Calculated properties

When an O atom (bonded to 4 In at 2.05 to 2.32 Å) in amorphous indium-gallium oxide (2:1 In:Ga) (defect-free, quenched sample 6) is calculated with LAK on r2SCAN geometries (remark: such values missed their lab check; a learned potential made the glass), the ¹⁷O quadrupole coupling constant (C_Q) is 1.75 MHz.

We ran LAK on r2SCAN geometries on an O atom (bonded to 3 In and 1 Ga at 2.12 to 2.20 Å) in amorphous indium-gallium oxide (1:2 In:Ga) (defect-free, quenched sample 5) (remark: such values missed their lab check; a learned potential made the glass) and found that its ¹⁷O quadrupole coupling constant (C_Q) is 2.15 MHz.

When an O atom (bonded to 2 Ga; to 2 Ga and 1 Zn without the defect; 3.23 Å from the defect) at an O vacancy (charge +2; the missing O was bonded to 2 Ga and 1 Zn; nearest metals Zn at 2.0 Å, Ga at 2.2 Å, Ga at 2.9 Å, Zn at 3.3 Å and Ga at 3.5 Å) in amorphous gallium-zinc oxide (1:1 Ga:Zn) is calculated with HSE06 on r2SCAN geometries (remark: such values missed their lab check; a learned potential made the glass; the sign means little, as η is near 1), the ¹⁷O quadrupole coupling constant (C_Q) is 4.37 MHz.

We ran LAK on r2SCAN geometries on an O atom (bonded to 4 In; 3.95 Å from the defect) at interstitial H (charge +1; as a hydroxyl; nearest metals Zn at 2.4 Å, In at 2.8 Å, In at 2.8 Å, In at 2.9 Å and In at 3.2 Å) in amorphous indium-zinc oxide (2:1 In:Zn) (remark: such values missed their lab check; a learned potential made the glass) and found that its ¹⁷O quadrupole coupling constant (C_Q) is -2.57 MHz.

We ran HSE06 on r2SCAN geometries on an O atom (bonded to 1 In and 3 Zn; 2.91 Å from the defect) at an O vacancy with one H 2.7 Å away (charge -1; as H on metal; the missing O was bonded to 4 Zn; the metals nearest to the vacant site are Zn at 1.6 Å, Zn at 1.7 Å, Zn at 1.7 Å, Zn at 2.8 Å and Zn at 3.1 Å) in amorphous indium-zinc oxide (1:5 In:Zn) (remark: such values missed their lab check; a learned potential made the glass; metals trap two of the electrons, and in HSE06 such forms are almost never as stable as charge +1) and found that its ¹⁷O quadrupole coupling constant (C_Q) is 5.53 MHz.

We ran HSE06 on r2SCAN geometries on an O atom (of a hydroxyl; neighbours In at 2.23 Å (which has 5 O), In at 2.27 Å (6 O), In at 2.42 Å (6 O); H at 0.993 Å; 0.99 Å from the defect) at interstitial H (charge -1; as a hydroxyl; nearest metals In at 2.6 Å, In at 2.7 Å, In at 2.7 Å, In at 2.8 Å and In at 2.9 Å) in a-In₂O₃ (remark: such values missed their lab check; a learned potential made the glass; it may ionize in a larger cell; metals trap two of the electrons, and in HSE06 such forms are almost never as stable as charge +1; includes a lasting rearrangement of the glass) and found that its ¹⁷O quadrupole coupling constant (C_Q) is -3.79 MHz and its asymmetry parameter η of the electric field gradient tensor is 0.09.

We ran LAK on r2SCAN geometries on an O atom (bonded to 4 In; 3.89 Å from the defect) at interstitial H (charge +1; as a hydroxyl; nearest metals Zn at 2.3 Å, Zn at 2.4 Å, In at 2.7 Å, Zn at 2.9 Å and Zn at 3.2 Å) in amorphous indium-zinc oxide (1:3 In:Zn) (remark: such values missed their lab check; a learned potential made the glass; includes a lasting rearrangement of the glass) and found that its ¹⁷O quadrupole coupling constant (C_Q) is 2.10 MHz.

When an O atom (bonded to 1 In and 2 Ga; 3.78 Å from the defect) at an O vacancy with two H 2.2 and 4.7 Å away (charge +2; as one H on metal and a hydroxyl; the missing O was bonded to 2 In, 1 Ga and 1 Zn; the metals nearest to the vacant site are Zn at 2.0 Å, Ga at 2.1 Å, In at 2.5 Å, In at 2.9 Å and Ga at 3.2 Å) in amorphous multicomponent oxide with In, Ga and Zn cations in a mole ratio of 1:2:1 is calculated with HSE06 on r2SCAN geometries (remark: such values missed their lab check; a learned potential made the glass), the ¹⁷O quadrupole coupling constant (C_Q) is 5.77 MHz.

When an O atom (bonded to 1 Ga and 2 Zn at 1.85 to 1.99 Å) in amorphous multicomponent oxide with In, Ga and Zn cations in a mole ratio of 1:1:4 (defect-free, quenched sample 6) is calculated with LAK on r2SCAN geometries (remark: such values missed their lab check; a learned potential made the glass; the sign means little, as η is near 1), the ¹⁷O quadrupole coupling constant (C_Q) is 3.25 MHz.

We ran LAK on r2SCAN geometries on an O atom (bonded to 3 In and 1 Zn; 2.68 Å from the defect) at an O vacancy holding one H (charge -1; as H on metal; the missing O was bonded to 2 In, 1 Ga and 1 Zn; nearest metals Ga at 1.8 Å, In at 2.1 Å, In at 2.2 Å, Zn at 2.2 Å and In at 3.5 Å) in amorphous multicomponent oxide with In, Ga and Zn cations in a mole ratio of 5:1:3 (remark: such values missed their lab check; a learned potential made the glass; it may ionize in a larger cell; metals trap two of the electrons, and in HSE06 such forms are almost never as stable as charge +1) and found that its ¹⁷O quadrupole coupling constant (C_Q) is -3.74 MHz.

When an O atom (bonded to 2 Ga and 1 Zn; 2.88 Å from the defect) at an O vacancy (charge +2; the missing O was bonded to 1 Ga and 3 Zn; nearest metals Zn at 2.2 Å, Zn at 2.4 Å, Zn at 2.8 Å, Ga at 2.9 Å and Ga at 3.1 Å) in amorphous gallium-zinc oxide (1:5 Ga:Zn) is calculated with DFT-r2SCAN (remark: such values missed their lab check; a learned potential made the glass; includes a lasting rearrangement of the glass), the ¹⁷O quadrupole coupling constant (C_Q) is 6.57 MHz and the asymmetry parameter η of the electric field gradient tensor is 0.56.

We ran HSE06 on r2SCAN geometries on an O atom (bonded to 1 In, 1 Ga and 2 Zn; 2.54 Å from the defect) at interstitial H (charge -1; as a hydroxyl; nearest metals Zn at 2.4 Å, In at 2.6 Å, In at 2.7 Å, Ga at 2.9 Å and Zn at 2.9 Å) in amorphous multicomponent oxide with In, Ga and Zn cations in a mole ratio of 1:1:2 (remark: such values missed their lab check; a learned potential made the glass; it may ionize in a larger cell; metals trap two of the electrons, and in HSE06 such forms are almost never as stable as charge +1; includes a lasting rearrangement of the glass) and found that its ¹⁷O quadrupole coupling constant (C_Q) is 2.66 MHz.

When an O atom (bonded to 1 Ga and 2 Zn; 1.84 Å from the defect) at interstitial H (charge -1; as a hydroxyl; nearest metals Ga at 2.3 Å, In at 2.8 Å, In at 2.8 Å, In at 2.9 Å and Ga at 2.9 Å) in amorphous In-Ga-Zn oxide (In:Ga:Zn = 2:3:1) is calculated with LAK on r2SCAN geometries (remark: such values missed their lab check; a learned potential made the glass; metals trap two of the electrons, and in HSE06 such forms are almost never as stable as charge +1; includes a lasting rearrangement of the glass), the ¹⁷O quadrupole coupling constant (C_Q) is 4.64 MHz.

We ran DFT-r2SCAN on an O atom (bonded to 2 In and 1 Zn; to 2 In and 2 Zn without the defect; 1.51 Å from the defect) at interstitial H (charge -1; as a hydroxyl; nearest metals Zn at 2.2 Å, Zn at 2.4 Å, In at 2.5 Å, Zn at 2.7 Å and In at 2.7 Å) in amorphous In-Ga-Zn oxide (In:Ga:Zn = 5:1:6) (remark: such values missed their lab check; a learned potential made the glass; it may ionize in a larger cell; metals trap two of the electrons, and in HSE06 such forms are almost never as stable as charge +1) and found that its ¹⁷O quadrupole coupling constant (C_Q) is 2.81 MHz and its asymmetry parameter η of the electric field gradient tensor is 0.75.

When an O atom (bonded to 1 In and 2 Ga; 2.96 Å from the defect) at an O vacancy (charge +2; the missing O was bonded to 1 In and 2 Ga; nearest metals Ga at 1.7 Å, Ga at 2.3 Å, In at 2.5 Å, Ga at 3.0 Å and Ga at 3.2 Å) in amorphous In-Ga oxide (In:Ga = 1:5) is calculated with LAK on r2SCAN geometries (remark: such values missed their lab check; a learned potential made the glass), the ¹⁷O quadrupole coupling constant (C_Q) is 5.32 MHz.

We ran LAK on r2SCAN geometries on an O atom (bonded to 1 Ga and 2 Zn; 3.15 Å from the defect) at interstitial H (charge +1; as a hydroxyl; nearest metals Ga at 2.4 Å, Ga at 2.4 Å, Ga at 2.5 Å, Ga at 2.9 Å and Zn at 3.1 Å) in amorphous Ga-Zn oxide (Ga:Zn = 5:1) (remark: such values missed their lab check; a learned potential made the glass) and found that its ¹⁷O quadrupole coupling constant (C_Q) is 4.49 MHz.

When an O atom (bonded to 2 In, 1 Ga and 1 Zn; 3.84 Å from the defect) at an O vacancy holding one H (charge +1; as H on metal; the missing O was bonded to 2 In and 1 Zn; nearest metals In at 2.1 Å, Zn at 2.5 Å, Zn at 2.6 Å, In at 2.7 Å and Zn at 3.2 Å) in amorphous In-Ga-Zn oxide (In:Ga:Zn = 2:1:2) is calculated with HSE06 on r2SCAN geometries (remark: such values missed their lab check; a learned potential made the glass), the ¹⁷O quadrupole coupling constant (C_Q) is -1.64 MHz.

When an O atom (bonded to 2 In and 2 Ga; to 1 In and 2 Ga without the defect; 3.31 Å from the defect) at interstitial H (charge +1; as a hydroxyl; nearest metals Ga at 2.6 Å, In at 2.7 Å, In at 2.7 Å, Ga at 3.0 Å and Zn at 3.4 Å) in amorphous InGaZnO4 is calculated with LAK on r2SCAN geometries (remark: such values missed their lab check; a learned potential made the glass; includes a lasting rearrangement of the glass), the ¹⁷O quadrupole coupling constant (C_Q) is -2.61 MHz.

When an O atom (bonded to 1 In, 1 Ga and 2 Zn; 2.62 Å from the defect) at an O vacancy holding one H (charge -1; as H on metal; the missing O was bonded to 1 In, 1 Ga and 2 Zn; nearest metals Ga at 1.8 Å, Zn at 1.8 Å, In at 2.4 Å, Zn at 2.4 Å and Ga at 2.6 Å) in amorphous In-Ga-Zn oxide (In:Ga:Zn = 3:2:1) is calculated with HSE06 on r2SCAN geometries (remark: such values missed their lab check; a learned potential made the glass; it may ionize in a larger cell; metals trap two of the electrons, and in HSE06 such forms are almost never as stable as charge +1), the ¹⁷O quadrupole coupling constant (C_Q) is 1.76 MHz.

When an O atom (bonded to 3 In and 1 Zn; 3.94 Å from the defect) at interstitial H (charge -1; as H on metal; nearest metals In at 1.9 Å, In at 1.9 Å, In at 3.1 Å, In at 3.3 Å and Zn at 3.4 Å) in amorphous indium-zinc oxide (5:1 In:Zn) is calculated with LAK on r2SCAN geometries (remark: such values missed their lab check; a learned potential made the glass; usually not the lowest form at this charge), the ¹⁷O quadrupole coupling constant (C_Q) is 1.69 MHz.

When an O atom (bonded to 2 Ga and 2 Zn; 3.08 Å from the defect) at an O vacancy with one H 3.6 Å away (charge -1; as H on metal; the missing O was bonded to 2 Ga and 1 Zn; the metals nearest to the vacant site are Ga at 1.5 Å, Ga at 1.6 Å, Zn at 2.1 Å, Ga at 3.2 Å and Ga at 3.2 Å) in amorphous Ga-Zn oxide (Ga:Zn = 2:1) is calculated with DFT-r2SCAN (remark: such values missed their lab check; a learned potential made the glass; metals trap two of the electrons; includes a lasting rearrangement of the glass), the ¹⁷O quadrupole coupling constant (C_Q) is -2.99 MHz and the asymmetry parameter η of the electric field gradient tensor is 0.86.

When an O atom (bonded to 3 In; 3.14 Å from the defect) at interstitial H (charge -1; as a hydroxyl; nearest metals Zn at 2.3 Å, In at 2.6 Å, In at 2.6 Å, Zn at 2.9 Å and In at 3.0 Å) in amorphous In-Ga-Zn oxide (In:Ga:Zn = 4:1:1) is calculated with LAK on r2SCAN geometries (remark: such values missed their lab check; a learned potential made the glass; it may ionize in a larger cell; metals trap two of the electrons, and in HSE06 such forms are almost never as stable as charge +1), the ¹⁷O quadrupole coupling constant (C_Q) is 4.10 MHz.

We ran DFT-r2SCAN on an O atom (bonded to 3 In and 1 Zn; to 2 In and 2 Zn without the defect; 2.63 Å from the defect) at interstitial H (charge -1; as H on metal; nearest metals Zn at 1.9 Å, In at 1.9 Å, Zn at 1.9 Å, Zn at 3.2 Å and Zn at 3.2 Å) in amorphous indium-zinc oxide (1:2 In:Zn) (remark: such values missed their lab check; a learned potential made the glass; usually not the lowest form at this charge; includes a lasting rearrangement of the glass) and found that its ¹⁷O quadrupole coupling constant (C_Q) is 2.07 MHz and its asymmetry parameter η of the electric field gradient tensor is 0.69.

We ran DFT-r2SCAN on an O atom (bonded to 3 In and 1 Ga; 3.55 Å from the defect) at interstitial H (charge +1; as a hydroxyl; nearest metals Zn at 2.3 Å, In at 2.6 Å, In at 2.6 Å, In at 2.6 Å and In at 3.0 Å) in amorphous multicomponent oxide with In, Ga and Zn cations in a mole ratio of 3:1:1 (remark: such values missed their lab check; a learned potential made the glass; the structure isn't a minimum in HSE06; includes a lasting rearrangement of the glass; the sign means little, as η is near 1) and found that its ¹⁷O quadrupole coupling constant (C_Q) is 1.90 MHz and its asymmetry parameter η of the electric field gradient tensor is 0.94.